First-principles data

We ran r2SCAN on the (100) surface of Cu4P3Se4 [P-1] (ending in Cu over P, from the bulk band edges) and found that its E_vac − E_VBM is 5.36 eV.

When CoSc7Br12 [R-3] is calculated with r²SCAN+rVV10, the mean atomic volume is 26.1 A^3/atom.

When the neutral point defect V_{O} in CuSiO3 [Pmma] (Wyckoff position 4j (0.09, 0.5, 0.22), O-rich limit) is calculated with r²SCAN+rVV10, the formation energy E_f is 4.69 eV.

When the (001) surface of Sr2CuFeO3S [P4/nmm] (ending in O over Sr) is calculated with r2SCAN, the calculated surface bandgap E_g is 0.99 eV.

We ran r²SCAN+U on the (010) surface of Rb2LiVCl6 [C2/m] (top layer 2 Cl, then Rb2LiVCl2) and found that its position of filled surface states above the valence band edge is 0.19 eV and its directionally averaged tensile surface stress is 0.0 N/m.

We ran HSE06 on the (V_{O} + V_{O}) complex in monoclinic ZrO2 and found that its charge-state transition level (+/0) referenced to the VBM is 4.05 eV, its charge-state transition level (+/0) under the CBM is 1.16 eV, its charge-state transition level (0/-) referenced to the VBM is 4.75 eV, its charge-state transition level (0/-) under the CBM is 0.46 eV, its charge-state transition level (-/2-) referenced to the VBM is 5.02 eV and its charge-state transition level (-/2-) under the CBM is 0.19 eV.

We ran HSE06 on the (001) surface of MgSnAsP [Cc] (top layer half a layer of AsP, then MgSn, from the bulk band edges) and found that its E_vac − E_VBM is 5.69 eV.

We ran DD-RSH-CAM on the point defect Tl_{Pb} in ordered PbZr0.2Ti0.8O3 [Cmm2] (Wyck. 2a, frac. coords. 0 0 0) and found that its charge-state transition level (+/-) referenced to the VBM is 0.98 eV and its charge-state transition level (+/-) under the CBM is 2.94 eV.

When the point defect V_{F} in KAsF6 [R-3m] (growth conditions most conducive to defect formation) is calculated with r²SCAN with HSE06 band edges, the ΔE_f(q = +1) with the Fermi energy at the VBM is -2.84 eV, the ΔE_f(q = 0) with the Fermi energy at the VBM is 1.34 eV and the ΔE_f(q = -1) with the Fermi energy at the VBM is 6.86 eV.

When a dilute Sc impurity in NiSi [Pmmn] is calculated with r2SCAN (remark: it replaces Si), the ΔH_soln (at solute saturation) is 2.43 eV and the solute misfit volume is 8.6 Å³ per solute atom.

When the (V_{Ge} + Sb_{Si}) complex in zincblende Si0.5Ge0.5 (ordered alloy) is calculated with r2SCAN (remark: Sb_Si–v_Ge(0) can rearrange into a lower defect; Sb_Si–v_Ge(-1) can rearrange into a lower defect; Sb_Si–v_Ge can rearrange into a lower defect), the charge-state transition level (0/-) referenced to the VBM is 0.06 eV.

We ran r²SCAN with HSE06 band edges on the point defect Mg_{Sc} in BaPr2Sc2O7 [P4_2/mnm] (remark: 4f levels left out) and found that its charge-state transition level (0/-) referenced to the VBM is 0.85 eV and its charge-state transition level (0/-) under the CBM is 4.33 eV.

We ran r2SCAN on a self-trapped electron polaron in alpha-quartz-type BAsO4 and found that its self-trapping energy E_ST is 1.42 eV, its depth of the level below the bottom of the conduction band is 3.61 eV and its strain energy of the distorted lattice is 2.19 eV.

When the (10-10) surface of Co3GaGe2 [P6/mmm] (top layer CoGa, then Ge) is calculated with r2SCAN, the WF is 4.47 eV.

We ran r²SCAN+rVV10 with HSE06 band edges on I vacancy in K3OI [Pm-3m] (in the growth that favours it most) and found that its ΔE_f(q = +1) with the Fermi energy at the VBM is -0.62 eV, its ΔE_f(q = 0) with the Fermi energy at the VBM is 0.43 eV and its ΔE_f(q = -1) with the Fermi energy at the VBM is 2.55 eV.

When Tb on Pb's site in α-PbO [P4/nmm] is calculated with HSE06 (remark: further charges may be stable; 4f levels left out), the charge-state transition level (+/0) referenced to the VBM is 1.94 eV and the charge-state transition level (+/0) under the CBM is 0.02 eV.

We ran r2SCAN on the (110) surface of Sr3Zr2O7 [I4/mmm] (ending in half a plane of O over Sr3Zr2O3) and found that its directionally averaged tensile surface stress is 1.4 N/m.

We ran HSE06 on the (120) surface of ordered Ge0.4375Si0.5625 [P1] (top layer Ge3Si5, then Ge4Si4, from the bulk band edges) and found that its E_vac − E_VBM is 5.06 eV.

We ran HSE06 on interstitial H in α-Bi2O2(SeO3) [Aem2] and found that its charge-state transition level (+/-) referenced to the VBM is 3.03 eV and its charge-state transition level (+/-) under the CBM is 1.03 eV.

When the point defect V_{Ba} in alpha-BaCu2Se2 is calculated with r²SCAN with HSE06 band edges, the charge-state transition level (0/-) referenced to the VBM is 0.03 eV, the charge-state transition level (0/-) under the CBM is 1.66 eV, the charge-state transition level (-/2-) referenced to the VBM is 0.10 eV and the charge-state transition level (-/2-) under the CBM is 1.59 eV.

When the point defect Fe_{Ba} in tetragonal BaTiO3 is calculated with r²SCAN with HSE06 band edges (remark: By its imaginary polar vibration the perfect crystal would distort at 0 K, and these numbers are for the undistorted form), the number of unpaired electrons per defect of charge +2 is 4, the number of unpaired electrons per defect of charge +1 is 3 and the number of unpaired electrons per defect of charge 0 is 4.

We ran r2SCAN on a dilute Co impurity in Ti6Sn2O [P-3m1] (remark: it replaces Ti; with a chemical potential of -0.43 eV for the replaced atom) and found that its enthalpy of solution from the pure element is 0.53 eV.

We ran r2SCAN on the (411) surface of TbAgAs2 [Pnma] (ending in As over As and Tb2Ag2As2) and found that its surface energy per unit area is 0.90 J m⁻².

We ran r2SCAN on the (110) surface of stannite Cu2MnSnSe4 [I-42m] (top layer MnSnSe2, then Cu2Se2 and, on the other side, top layer Cu2Se2, then MnSnSe2) and found that its average surface energy is 0.45 J m⁻² and its mean tensile surface stress averaged over in-plane directions is 0.5 N/m.